wurtzite Al₀.₈₃Sc₀.₁₇N alloyed with Gd at 16.7% of the cation sites, zero stress, one Al₃₂Sc₈Gd₈N₄₈ special quasirandom structure (SQS) by r²SCAN+rVV10 -> density 4.498 g/cm³, effective polar phonon frequency (perpendicular to c) 562 cm-1, effective polar phonon frequency (along c) 476 cm-1
wurtzite Al0.67Sc0.33N with Ti on 8.33% of the cation sites and C on 8.33% of the anion sites, stress-free, one quasi-random Al28Sc16Ti4C4N44 cell by r²SCAN+rVV10 -> density 3.448 g/cm³, effective polar phonon frequency (perpendicular to c) 606 cm-1, effective polar phonon frequency (along c) 461 cm-1